DFT results

- Rb₂NiTe₂ (rubidium nickel telluride) (Immm, No. 71): r2SCAN meta-GGA ΔHf -0.8 eV/atom
- tellurium dichloride (TeCl₂) (C2, No. 5): r²SCAN+rVV10 ΔHf -0.5 eV/atom
- platinum monoboride (PtB) (P3̄m1, No. 164): DFT (PBEsol) ΔHf -0.2 eV/atom
- Hg3TaF6 (P-31m): r²SCAN+rVV10 ΔHf -2.4 eV/atom
- Ba₃Cu₂(CN₂)N₂ (P4̄m2, No. 115): r2SCAN meta-GGA ΔHf -0.6 eV/atom
- RbYbBr3 (Pnma): r2SCAN meta-GGA ΔHf -2.1 eV/atom
- Pb₂HgI₆ (lead mercury iodide) (P1̄, No. 2): r²SCAN+rVV10 ΔHf -0.6 eV/atom
- intermetallic LiIr₂Al (Fm3̄m, No. 225): r2SCAN meta-GGA ΔHf -0.6 eV/atom
- In₄SnSe₄ (indium tin selenide) (Pa3̄, No. 205): r²SCAN+rVV10 ΔHf -0.6 eV/atom
- CsLa2Te3 (R3m): BEEF-vdW ΔHf -1.5 eV/atom
- KZnP (P63/mmc): r2SCAN meta-GGA ΔHf -0.6 eV/atom
- KAsS₂ (P2₁/c, No. 14), treated as non-magnetic: r²SCAN+rVV10 ΔHf -0.8 eV/atom
- B2 ScCu (Pm-3m): DFT (PBEsol) ΔHf -0.3 eV/atom
- Li2ZnSe2 (P3m1): r2SCAN meta-GGA ΔHf -1.2 eV/atom
- AgGeSbTe₃ (P3m1, No. 156): r²SCAN+rVV10 ΔHf -0.1 eV/atom
- Y₆Se₅ (yttrium selenide) (C2/m, No. 12): r2SCAN meta-GGA ΔHf -1.8 eV/atom
- Ca3N (P-3m1): r2SCAN meta-GGA ΔHf -0.6 eV/atom
- AgZnScS₃ (silver zinc scandium sulfide) (R3m, No. 160): DFT (PBEsol) ΔHf -1.1 eV/atom
- ZnBr₃Cl (C2/c, No. 15): r²SCAN+rVV10 ΔHf -0.7 eV/atom
- Rb2MgH4 (Pnma): r²SCAN+rVV10 ΔHf -0.3 eV/atom
- intermetallic BaPt (P6₃/mmc, No. 194): r2SCAN meta-GGA ΔHf -0.8 eV/atom
- RbBiS₂ (rubidium bismuth sulfide) (C2/c, No. 15): r2SCAN meta-GGA ΔHf -0.9 eV/atom
- AlWSbO₆ (P3, No. 143): r2SCAN meta-GGA ΔHf -2.3 eV/atom
- Ga₂AlP₃ (gallium aluminum phosphide) (Cmc2₁, No. 36): r2SCAN meta-GGA ΔHf -0.6 eV/atom